Computed values

Calculations on the second transition state in the aqueous cleavage of the Ti-N bond of TiF3-NHTi(OH)3 (a cluster model of the oxidised surface of a nitride of Ti) by HCl (3 further explicit waters, etchant at 1 mol/L, its parts already together, a path on which the metal first binds the new group; at this point: Ti-N breaks) with ωB97M-V/SMD//B3LYP-D4 yield a Wiberg index of the scissile Ti–N bond to the leaving group of 0.05, an IAO partial charge of the central Ti of 1.50 e and a leaving-nitrogen IAO charge of -0.86 e.

With r²SCAN, we obtain for a free-standing 0.44 nm thick (10-10) film of Pd2Al3 (space group P-3m1) (4 atomic layers, both faces Al-terminated, 300 K, current along [0001]) (remark: not checked against measurements; very sensitive to the Fermi level) a ballistic-limit G/W (chemical potential shift Δμ = -0.2 eV) of 0.928 G₀/nm, a ballistic-limit G/W (chemical potential shift Δμ = -0.1 eV) of 0.698 G₀/nm, a ballistic-limit G/W (chemical potential shift Δμ = +0.1 eV) of 1.63 G₀/nm and a ballistic-limit G/W (chemical potential shift Δμ = +0.2 eV) of 1.78 G₀/nm.

With DD-PBE0 on HSE06 geometries, we obtain for a complex of tungsten replacing hafnium and gallium replacing hafnium (W_Hf–Ga_Hf) in HZO (space group Pc, no. 7) (polar orthorhombic phase, Hf and Zr in alternate (001) planes, charge 0, spin 1/2, about C1 symmetry, nucleus: Zr with 7 O at 2.06 to 2.27 Å, 3.39 Å from the atom with the most spin) (remark: hardly checked against measurements for such a metal; the isotropic part lacks core polarization) an anisotropic component (A∥ − A_iso)/2 of the ⁹¹Zr hyperfine tensor of -0.77 MHz.

With HSE06 ΔSCF, we obtain for an added Sb atom (bonded to 3 O at 1.94 to 2.01 Å; 4.8 Å into the amorphous SiO2 from the interface at the Si face (0001) of 4H-SiC) at a Si dangling bond (backed by three O) with Sb in place of the Si (charge 0; 4.8 Å into the amorphous SiO2 from the interface at the Si face (0001) of 4H-SiC) in a stack of 4H-SiC with SiO2 films on its polar faces (remark: atoms' shifts narrowly missed their lab check; one small model of the interface) a difference of the Sb 3d binding energy from that of gaseous SbH3 (the solid's counted from the valence band maximum of 4H-SiC, and the gas's from the vacuum level) of -6.43 eV.

With r²SCAN, we obtain for an In atom (bonded to 5 O and 1 H; to 5 O without the defect; 1.94 Å from the defect) at interstitial H (charge -1; as H on metal; nearest metals Zn at 1.7 Å, In at 1.9 Å, In at 2.7 Å, In at 3.3 Å and Ga at 3.3 Å) in amorphous oxide with a metal composition of In:Ga:Zn = 5:1:3 (remark: such values missed their lab check, which had only other elements; a learned potential made the glass; usually not the lowest form at this charge) a ¹¹⁵In C_Q of 215 MHz and a quadrupole asymmetry parameter η of 0.36.

Calculations on the cleavage of the Si–O bond by aqueous F⁻ in the Si(OSiH3)F2-OSiH3 cluster model of SiO2 (4 further explicit waters, etchant at 1 mol/L, associative path) with ωB97M-V/C-PCM//B3LYP-D4 (remark: this method missed its lab check) yield a free energy of adduct intermediate IM3 with respect to the isolated reactants at 25 °C of 20.0 kJ/mol and a ΔG of the product complex vs. separated reactants (25 °C) of -3.6 kJ/mol.

Calculations on perovskite-phase PbTiO3 ((111) film at +2% biaxial strain, space group Cm) with LDA (remark: not checked against measurements) yield an elastic strain energy relative to the stress-free state of 64.5 meV per formula unit and a mean in-plane stress (positive for tension) of 5.7 GPa.

Calculations on Nb on Hf's site next to Sr on Hf's site in monoclinic HfO2 (space group P21/c) (charge 0, spin 1/2, about C1 symmetry, nucleus: Hf with 7 O at 2.03 to 2.28 Å, 3.89 Å from the atom with the most spin) with HSE06 (remark: this charge is never the stable one) yield a local spin population from Voronoi analysis of 0.006 electrons, a site-projected net spin of p character (PAW sphere) of 0.001 electrons and a d contribution to the site's PAW-sphere spin magnetisation of 0.003 electrons.

With r²SCAN, we obtain for HfO2:S in the polar Pca21 orthorhombic phase, 3.12% anion-site substitution (stress-free, Hf32O62S2 cell, single domain, axis 1 the long one and 3 along the polarization as counted from fluorite) (remark: not checked against measurements) a C44 of 84 GPa, a C55 of 92 GPa and a C66 of 133 GPa.

Calculations on molybdenum replacing titanium (Mo_Ti) in rutile titanium dioxide (charge +1, spin 1/2, about Cs symmetry, nucleus: Ti with 6 O at 1.91 to 2.02 Å, 2.99 Å from the atom with the most spin, mean of 2 alike) with PBEsol on HSE06 geometries (remark: its structure isn't quite that of the measured centre) yield a local spin population from Voronoi analysis of 0.033 electrons.

With r2SCAN+rVV10 on rescaled PBEsol geometries, we obtain for brittle cleavage on a (0001) plane containing an interstitial helium layer in cobalt (space group P63/mmc, no. 194) (4.78 He per nm² or 1 per 4 primitive cells of the plane, neutral cell, cut between atomic planes 1.98 Å apart) (remark: not checked against measurements) a change in work of separation per He solute atom vs. the undoped crystal, without surface relaxation of -2.05 eV, a peak tensile stress in unrelaxed cleavage, approximated by the stress at PBEsol's peak-stress opening of 24.0 GPa and a relative change in maximum cleavage stress compared with the pristine crystal, estimated at the PBEsol peak-stress separation of -34.9 %.

With r²SCAN, we obtain for an O atom (bonded to 3 Ga at 1.86 to 1.88 Å) (the lower in coupling of 2 such) in amorphous In-Ga-Zn oxide (In:Ga:Zn = 1:4:1) (defect-free, quenched sample 4) (remark: such values missed their lab check; a learned potential made the glass) a C_Q(¹⁷O) of 4.84 MHz and a quadrupole asymmetry parameter η of 0.53.

Calculations on tin replacing zinc (Sn_Zn) in sphalerite zinc telluride (in its lowest form at each charge) with r²SCAN (remark: not checked against measurements) yield a principal value of the isotropic elastic dipole tensor, P, for q = +2 and E_F = E_VBM (positive = expansive) of 8.2 eV.

Calculations on the reaction F* + H* → HF (ligand's removal by adsorbed hydrogen; following HF → F* + H*) on bare Ta(110) (1.23 nm² cell) with r2SCAN+rVV10 yield a net Bader charge of the reacting F atom at the saddle point of -0.75 e and a net Bader charge of the reacting H atom at the saddle point of 0.36 e.

With r²SCAN, we obtain for an extra Sn atom in amorphous TiO2 (Fermi level at mid-gap) (remark: not checked against measurements; a learned potential made the glass) a most stable charge state of 4 e.

With PBE0-D3(BJ)/SMD//B3LYP-D4, we obtain for the aqueous oxidation of the Si-Si bond of SiH(SiH3)F-SiH3 (a cluster model of silicon) by peracetic acid with HF (3 further explicit waters, etchant at 1 mol/L, its parts already together, multistep oxidation) (remark: this method missed its lab check; the change with temperature is unreliable) a log10 of the Eyring rate constant per bond (s⁻¹) at 80 °C and 1 M preassociated etchant of 1.4.

Calculations on the N_O centre near the interface of Al2O3-capped GaN(0001) (2.7 Å into the amorphous Al2O3 from interface 1, the Ga face, (0001), of GaN against Al2O3, at a site bonded to 3 Al, Fermi level at the VBM of GaN, against N2 molecules and O2 molecules) with r²SCAN (remark: one site in one model; includes a wider rearrangement of the stack; not converged with the cell's size; not checked against measurements) yield an E_f (q = +1) of 5.41 eV.

With LC-ωPBE-D3(BJ)/SMD//B3LYP-D4, we obtain for acid hydrolysis of the Si–N bond of Si(NH2)2-NH in the Si(NH2)2NH(SiH2NH)3 ring (silicon nitride cluster model) with H3O⁺ in aqueous solution (3 further explicit waters, etchant at 1 mol/L, associative path) (remark: this method missed its lab check; probably overstates the barrier, as another protonated group would leave first; ωB97M-V's Si-N barriers are far below those from measured etch rates) a maximum Gibbs energy rise from the reactants or any on- or off-path minimum to a later transition state at 25 °C of 67.7 kJ/mol and a log10 of the reaction rate per bond in 1/s from the Eyring equation at 25 °C with 1 M etchant of 0.9.

Calculations on Cl on C's site next to Ga on Si's site in 4H-SiC (space group P63mc) (in its lowest form at each charge) with HSE06 (remark: not checked against measurements) yield a transition level ε(0/+) measured from the VBM of 2.44 eV, a pressure derivative of the (+1/0) level position above the valence-band maximum of 5 meV/GPa and a pressure coefficient of the (+1/0) transition level relative to the conduction band, as depth below the CBM of -3 meV/GPa.

Calculations on an ordered monolayer of the thiol C18H38S (R-SH → RS* + ½ H2, R = octadecyl) on pristine (111) facet of Al (4.15 molecules per nm², 2 per cell) with BEEF-vdW on rev-vdW-DF2 geometries (remark: this kind of calculation missed its lab check; such changes were mostly too negative; a thicker slab binds a little more weakly) yield a ΔWF upon coating of -0.88 eV.

Calculations on Ca on Al's site next to F on O's site in alpha-Al2O3 (space group R-3c) (charge +2, spin 1, about C1 symmetry, nucleus: O with 4 Al at 1.88 to 2.13 Å and 1 O at 2.14 Å, 7.11 Å from the atom with the most spin) with PBEsol on HSE06 geometries yield an isotropic hyperfine interaction with the oxygen-17 nucleus of -16.7 MHz, an A_dip(¹⁷O) (A∥ = A_iso + 2A_dip) of -30.7 MHz, a C_Q(¹⁷O) of -6.01 MHz and a local spin population from Voronoi analysis of 0.382 electrons.

Calculations on the reaction Mg(C5H5)2(g) → MgC5H5* + C5H5* (dissociative adsorption; MgC5H5 goes to the Ga atom and C5H5 to the P atom) at two top atoms that face each other across a trough (bare Ga and bare P) on clean (110) surface of GaP (1.25 nm² cell) with r2SCAN+rVV10 (remark: this method missed its lab check on barriers; the saddle covers only part of the step) yield an activation barrier relative to the adsorbed state of 1.01 eV, an E_TS relative to separated reactants of -0.05 eV, a reverse barrier (from the adsorbed state) of 0.26 eV and an E_a,overall (largest energy increase from any state to a later one) of 1.01 eV.

With r2SCAN ΔSCF on HSE06 geometries, we obtain for an O atom (bonded to 1 H at 0.98 Å and 2 Hf at 2.17 to 2.26 Å; bonded to the added H; 2.1 Å into the amorphous HfO2 from the interface) at interstitial H (charge +1; 1.9 Å into the amorphous HfO2 from the interface) in a stack of amorphous Al2O3 capped with amorphous HfO2 (remark: atoms' shifts narrowly missed their lab check; one small model of the interface; includes a wider rearrangement of the stack) a core-level shift (CLS) of O 1s from its mean binding energy inside the pristine (defect-free) amorphous HfO2 of 1.71 eV.

Calculations on the ligand transfer F* + TiCl4 → Cl* + TiFCl3, which hands Cl to a top Hf atom (originally bonded to 6 F; already with 1 Cl in place of as many F) on (100) HfF4 surface (1.52 nm² cell) with RPBE//r2SCAN+rVV10 (remark: r2SCAN+rVV10 missed its lab check on barriers; a lower path may exist; a more strongly bound state lies off this path; the barrier may be largely the molecule's release from another site) yield an overall activation energy with desorption included, taken as the largest climb from any state to a later one of 1.95 eV.